Simulation summary

With HSE06@PBE, we obtain for LaYAl2O6 (P4/mmm) a calculated VBM–CBM gap of 4.86 eV.